Relaxed structures from a DFT study of ZrN (Fm-3m); in tension along [111]

They can include metastable forms, forms that only their symmetry keeps from distorting, and reference structures, such as a clean host or a free molecule. Many lattices were held, and may come from another functional.

The crystal (ZrN), relaxed in r2SCAN with its tensile strain held at 1% and its other strains free:
{"group": "R-3m", "cell": {"a": 3.234, "c": 8.023}, "sites": [["N", "3b", 0, 0, 0.5], ["Zr", "3a", 0, 0, 0]]}

The crystal (ZrN), relaxed in r2SCAN with its tensile strain held at 2.5% and its other strains free:
{"group": "R-3m", "cell": {"a": 3.22, "c": 8.142}, "sites": [["N", "3b", 0, 0, 0.5], ["Zr", "3a", 0, 0, 0]]}

The crystal (ZrN), relaxed in r2SCAN with its tensile strain held at 5% and its other strains free:
{"group": "R-3m", "cell": {"a": 3.2, "c": 8.34}, "sites": [["N", "3b", 0, 0, 0.5], ["Zr", "3a", 0, 0, 0]]}

The crystal (ZrN), relaxed in r2SCAN with its tensile strain held at 7.5% and its other strains free:
{"group": "R-3m", "cell": {"a": 3.18, "c": 8.539}, "sites": [["N", "3b", 0, 0, 0.5], ["Zr", "3a", 0, 0, 0]]}

The crystal (ZrN), relaxed in r2SCAN with its tensile strain held at 10% and its other strains free:
{"group": "R-3m", "cell": {"a": 3.165, "c": 8.738}, "sites": [["N", "3b", 0, 0, 0.5], ["Zr", "3a", 0, 0, 0]]}

The crystal (ZrN), relaxed in r2SCAN with its tensile strain held at 12.5% and its other strains free:
{"group": "R-3m", "cell": {"a": 3.151, "c": 8.936}, "sites": [["N", "3b", 0, 0, 0.5], ["Zr", "3a", 0, 0, 0]]}

The crystal (ZrN), relaxed in r2SCAN with its tensile strain held at 15% and its other strains free:
{"group": "R-3m", "cell": {"a": 3.139, "c": 9.135}, "sites": [["N", "3b", 0, 0, 0.5], ["Zr", "3a", 0, 0, 0]]}

The crystal (ZrN), relaxed in r2SCAN with its tensile strain held at 17.5% and its other strains free:
{"group": "R-3m", "cell": {"a": 3.13, "c": 9.333}, "sites": [["N", "3b", 0, 0, 0.5], ["Zr", "3a", 0, 0, 0]]}

The crystal (ZrN), relaxed in r2SCAN with its tensile strain held at 20% and its other strains free:
{"group": "R-3m", "cell": {"a": 3.123, "c": 9.532}, "sites": [["N", "3b", 0, 0, 0.5], ["Zr", "3a", 0, 0, 0]]}

The crystal (ZrN), relaxed in r2SCAN with its tensile strain held at 22.5% and its other strains free:
{"group": "R-3m", "cell": {"a": 3.117, "c": 9.731}, "sites": [["N", "3b", 0, 0, 0.5], ["Zr", "3a", 0, 0, 0]]}

The crystal (ZrN), relaxed in r2SCAN with its tensile strain held at 25% and its other strains free:
{"group": "R-3m", "cell": {"a": 3.113, "c": 9.929}, "sites": [["N", "3b", 0, 0, 0.5], ["Zr", "3a", 0, 0, 0]]}

The crystal (ZrN), relaxed in r2SCAN with its tensile strain held at 27.5% and its other strains free:
{"group": "R-3m", "cell": {"a": 3.11, "c": 10.128}, "sites": [["N", "3b", 0, 0, 0.5], ["Zr", "3a", 0, 0, 0]]}

The crystal (ZrN), relaxed in r2SCAN with its tensile strain held at 30% and its other strains free:
{"group": "R-3m", "cell": {"a": 3.109, "c": 10.326}, "sites": [["N", "3b", 0, 0, 0.5], ["Zr", "3a", 0, 0, 0]]}

The crystal (ZrN), relaxed in r2SCAN with its tensile strain held at 32.5% and its other strains free:
{"group": "R-3m", "cell": {"a": 3.107, "c": 10.525}, "sites": [["N", "3b", 0, 0, 0.5], ["Zr", "3a", 0, 0, 0]]}

The crystal (ZrN), relaxed in r2SCAN with its tensile strain held at 35% and its other strains free:
{"group": "R-3m", "cell": {"a": 3.107, "c": 10.723}, "sites": [["N", "3b", 0, 0, 0.5], ["Zr", "3a", 0, 0, 0]]}

The crystal (ZrN), relaxed in r2SCAN with its tensile strain held at 37.5% and its other strains free:
{"group": "R-3m", "cell": {"a": 3.109, "c": 10.922}, "sites": [["N", "3b", 0, 0, 0.5], ["Zr", "3a", 0, 0, 0]]}

The crystal (ZrN), relaxed in r2SCAN with its tensile strain held at 40% and its other strains free:
{"group": "R-3m", "cell": {"a": 3.111, "c": 11.121}, "sites": [["N", "3b", 0, 0, 0.5], ["Zr", "3a", 0, 0, 0]]}

The crystal (ZrN), relaxed in r2SCAN with its tensile strain held at 45% and its other strains free:
{"group": "R-3m", "cell": {"a": 3.106, "c": 11.518}, "sites": [["N", "3b", 0, 0, 0.5], ["Zr", "3a", 0, 0, 0]]}

The crystal (ZrN), relaxed in r2SCAN with its tensile strain held at 47.5% and its other strains free:
{"group": "R-3m", "cell": {"a": 3.099, "c": 11.716}, "sites": [["N", "3b", 0, 0, 0.5], ["Zr", "3a", 0, 0, 0]]}

The crystal (ZrN), relaxed in r2SCAN with its tensile strain held at 50% and its other strains free:
{"group": "R-3m", "cell": {"a": 3.079, "c": 11.915}, "sites": [["N", "3b", 0, 0, 0.5], ["Zr", "3a", 0, 0, 0]]}

The crystal (ZrN), relaxed in r2SCAN with its tensile strain held at 42.5% and its other strains free:
{"group": "R-3m", "cell": {"a": 3.107, "c": 11.319}, "sites": [["N", "3b", 0, 0, 0.5], ["Zr", "3a", 0, 0, 0]]}

The crystal (ZrN), relaxed in PBEsol with its tensile strain held at 1% and its other strains free:
{"group": "R-3m", "cell": {"a": 3.21, "c": 7.965}, "sites": [["N", "3b", 0, 0, 0.5], ["Zr", "3a", 0, 0, 0]]}

The crystal (ZrN), relaxed in PBEsol with its tensile strain held at 2.5% and its other strains free:
{"group": "R-3m", "cell": {"a": 3.197, "c": 8.084}, "sites": [["N", "3b", 0, 0, 0.5], ["Zr", "3a", 0, 0, 0]]}

The crystal (ZrN), relaxed in PBEsol with its tensile strain held at 5% and its other strains free:
{"group": "R-3m", "cell": {"a": 3.175, "c": 8.281}, "sites": [["N", "3b", 0, 0, 0.5], ["Zr", "3a", 0, 0, 0]]}

The crystal (ZrN), relaxed in PBEsol with its tensile strain held at 7.5% and its other strains free:
{"group": "R-3m", "cell": {"a": 3.155, "c": 8.478}, "sites": [["N", "3b", 0, 0, 0.5], ["Zr", "3a", 0, 0, 0]]}

The crystal (ZrN), relaxed in PBEsol with its tensile strain held at 10% and its other strains free:
{"group": "R-3m", "cell": {"a": 3.14, "c": 8.675}, "sites": [["N", "3b", 0, 0, 0.5], ["Zr", "3a", 0, 0, 0]]}

The crystal (ZrN), relaxed in PBEsol with its tensile strain held at 12.5% and its other strains free:
{"group": "R-3m", "cell": {"a": 3.125, "c": 8.872}, "sites": [["N", "3b", 0, 0, 0.5], ["Zr", "3a", 0, 0, 0]]}

The crystal (ZrN), relaxed in PBEsol with its tensile strain held at 15% and its other strains free:
{"group": "R-3m", "cell": {"a": 3.113, "c": 9.07}, "sites": [["N", "3b", 0, 0, 0.5], ["Zr", "3a", 0, 0, 0]]}

The crystal (ZrN), relaxed in PBEsol with its tensile strain held at 17.5% and its other strains free:
{"group": "R-3m", "cell": {"a": 3.103, "c": 9.267}, "sites": [["N", "3b", 0, 0, 0.5], ["Zr", "3a", 0, 0, 0]]}

The crystal (ZrN), relaxed in PBEsol with its tensile strain held at 20% and its other strains free:
{"group": "R-3m", "cell": {"a": 3.095, "c": 9.464}, "sites": [["N", "3b", 0, 0, 0.5], ["Zr", "3a", 0, 0, 0]]}

The crystal (ZrN), relaxed in PBEsol with its tensile strain held at 22.5% and its other strains free:
{"group": "R-3m", "cell": {"a": 3.088, "c": 9.661}, "sites": [["N", "3b", 0, 0, 0.5], ["Zr", "3a", 0, 0, 0]]}

The crystal (ZrN), relaxed in PBEsol with its tensile strain held at 25% and its other strains free:
{"group": "R-3m", "cell": {"a": 3.083, "c": 9.858}, "sites": [["N", "3b", 0, 0, 0.5], ["Zr", "3a", 0, 0, 0]]}

The crystal (ZrN), relaxed in PBEsol with its tensile strain held at 27.5% and its other strains free:
{"group": "R-3m", "cell": {"a": 3.079, "c": 10.055}, "sites": [["N", "3b", 0, 0, 0.5], ["Zr", "3a", 0, 0, 0]]}

The crystal (ZrN), relaxed in PBEsol with its tensile strain held at 30% and its other strains free:
{"group": "R-3m", "cell": {"a": 3.076, "c": 10.253}, "sites": [["N", "3b", 0, 0, 0.5], ["Zr", "3a", 0, 0, 0]]}

The crystal (ZrN), relaxed in PBEsol with its tensile strain held at 32.5% and its other strains free:
{"group": "R-3m", "cell": {"a": 3.074, "c": 10.45}, "sites": [["N", "3b", 0, 0, 0.5], ["Zr", "3a", 0, 0, 0]]}

The crystal (ZrN), relaxed in PBEsol with its tensile strain held at 35% and its other strains free:
{"group": "R-3m", "cell": {"a": 3.072, "c": 10.647}, "sites": [["N", "3b", 0, 0, 0.5], ["Zr", "3a", 0, 0, 0]]}

The crystal (ZrN), relaxed in PBEsol with its tensile strain held at 37.5% and its other strains free:
{"group": "R-3m", "cell": {"a": 3.072, "c": 10.844}, "sites": [["N", "3b", 0, 0, 0.5], ["Zr", "3a", 0, 0, 0]]}

The crystal (ZrN), relaxed in PBEsol with its tensile strain held at 40% and its other strains free:
{"group": "R-3m", "cell": {"a": 3.069, "c": 11.041}, "sites": [["N", "3b", 0, 0, 0.5], ["Zr", "3a", 0, 0, 0]]}

The crystal (ZrN), relaxed in PBEsol with its tensile strain held at 45% and its other strains free:
{"group": "R-3m", "cell": {"a": 3.058, "c": 11.436}, "sites": [["N", "3b", 0, 0, 0.5], ["Zr", "3a", 0, 0, 0]]}

The crystal (ZrN), relaxed in PBEsol with its tensile strain held at 47.5% and its other strains free:
{"group": "R-3m", "cell": {"a": 3.045, "c": 11.633}, "sites": [["N", "3b", 0, 0, 0.5], ["Zr", "3a", 0, 0, 0]]}

The crystal (ZrN), relaxed in PBEsol with its tensile strain held at 42.5% and its other strains free:
{"group": "R-3m", "cell": {"a": 3.064, "c": 11.238}, "sites": [["N", "3b", 0, 0, 0.5], ["Zr", "3a", 0, 0, 0]]}

The crystal (ZrN), relaxed in RPBE with its tensile strain held at 1% and its other strains free:
{"group": "R-3m", "cell": {"a": 3.257, "c": 8.08}, "sites": [["N", "3b", 0, 0, 0.5], ["Zr", "3a", 0, 0, 0]]}

The crystal (ZrN), relaxed in RPBE with its tensile strain held at 2.5% and its other strains free:
{"group": "R-3m", "cell": {"a": 3.243, "c": 8.2}, "sites": [["N", "3b", 0, 0, 0.5], ["Zr", "3a", 0, 0, 0]]}

The crystal (ZrN), relaxed in RPBE with its tensile strain held at 5% and its other strains free:
{"group": "R-3m", "cell": {"a": 3.223, "c": 8.4}, "sites": [["N", "3b", 0, 0, 0.5], ["Zr", "3a", 0, 0, 0]]}

The crystal (ZrN), relaxed in RPBE with its tensile strain held at 7.5% and its other strains free:
{"group": "R-3m", "cell": {"a": 3.204, "c": 8.6}, "sites": [["N", "3b", 0, 0, 0.5], ["Zr", "3a", 0, 0, 0]]}

The crystal (ZrN), relaxed in RPBE with its tensile strain held at 10% and its other strains free:
{"group": "R-3m", "cell": {"a": 3.189, "c": 8.8}, "sites": [["N", "3b", 0, 0, 0.5], ["Zr", "3a", 0, 0, 0]]}

The crystal (ZrN), relaxed in RPBE with its tensile strain held at 12.5% and its other strains free:
{"group": "R-3m", "cell": {"a": 3.176, "c": 9.0}, "sites": [["N", "3b", 0, 0, 0.5], ["Zr", "3a", 0, 0, 0]]}

The crystal (ZrN), relaxed in RPBE with its tensile strain held at 15% and its other strains free:
{"group": "R-3m", "cell": {"a": 3.164, "c": 9.2}, "sites": [["N", "3b", 0, 0, 0.5], ["Zr", "3a", 0, 0, 0]]}

The crystal (ZrN), relaxed in RPBE with its tensile strain held at 17.5% and its other strains free:
{"group": "R-3m", "cell": {"a": 3.156, "c": 9.4}, "sites": [["N", "3b", 0, 0, 0.5], ["Zr", "3a", 0, 0, 0]]}

The crystal (ZrN), relaxed in RPBE with its tensile strain held at 20% and its other strains free:
{"group": "R-3m", "cell": {"a": 3.15, "c": 9.6}, "sites": [["N", "3b", 0, 0, 0.5], ["Zr", "3a", 0, 0, 0]]}

The crystal (ZrN), relaxed in RPBE with its tensile strain held at 22.5% and its other strains free:
{"group": "R-3m", "cell": {"a": 3.144, "c": 9.8}, "sites": [["N", "3b", 0, 0, 0.5], ["Zr", "3a", 0, 0, 0]]}

The crystal (ZrN), relaxed in RPBE with its tensile strain held at 25% and its other strains free:
{"group": "R-3m", "cell": {"a": 3.141, "c": 10.0}, "sites": [["N", "3b", 0, 0, 0.5], ["Zr", "3a", 0, 0, 0]]}

The crystal (ZrN), relaxed in RPBE with its tensile strain held at 27.5% and its other strains free:
{"group": "R-3m", "cell": {"a": 3.139, "c": 10.2}, "sites": [["N", "3b", 0, 0, 0.5], ["Zr", "3a", 0, 0, 0]]}

The crystal (ZrN), relaxed in RPBE with its tensile strain held at 30% and its other strains free:
{"group": "R-3m", "cell": {"a": 3.136, "c": 10.4}, "sites": [["N", "3b", 0, 0, 0.5], ["Zr", "3a", 0, 0, 0]]}

The crystal (ZrN), relaxed in RPBE with its tensile strain held at 32.5% and its other strains free:
{"group": "R-3m", "cell": {"a": 3.136, "c": 10.6}, "sites": [["N", "3b", 0, 0, 0.5], ["Zr", "3a", 0, 0, 0]]}

The crystal (ZrN), relaxed in RPBE with its tensile strain held at 35% and its other strains free:
{"group": "R-3m", "cell": {"a": 3.137, "c": 10.8}, "sites": [["N", "3b", 0, 0, 0.5], ["Zr", "3a", 0, 0, 0]]}

The crystal (ZrN), relaxed in RPBE with its tensile strain held at 37.5% and its other strains free:
{"group": "R-3m", "cell": {"a": 3.139, "c": 11.0}, "sites": [["N", "3b", 0, 0, 0.5], ["Zr", "3a", 0, 0, 0]]}

The crystal (ZrN), relaxed in RPBE with its tensile strain held at 40% and its other strains free:
{"group": "R-3m", "cell": {"a": 3.14, "c": 11.2}, "sites": [["N", "3b", 0, 0, 0.5], ["Zr", "3a", 0, 0, 0]]}

The crystal (ZrN), relaxed in RPBE with its tensile strain held at 45% and its other strains free:
{"group": "R-3m", "cell": {"a": 3.136, "c": 11.6}, "sites": [["N", "3b", 0, 0, 0.5], ["Zr", "3a", 0, 0, 0]]}

The crystal (ZrN), relaxed in RPBE with its tensile strain held at 47.5% and its other strains free:
{"group": "R-3m", "cell": {"a": 3.129, "c": 11.8}, "sites": [["N", "3b", 0, 0, 0.5], ["Zr", "3a", 0, 0, 0]]}

The crystal (ZrN), relaxed in RPBE with its tensile strain held at 42.5% and its other strains free:
{"group": "R-3m", "cell": {"a": 3.137, "c": 11.4}, "sites": [["N", "3b", 0, 0, 0.5], ["Zr", "3a", 0, 0, 0]]}
